DFT results

When 4H-zinc sulphide (initialized in form 2 of P63mc) is calculated with revPBE, the calculated band gap is 2.16 eV. Experiment gives it a band gap of 3.85 eV (4H).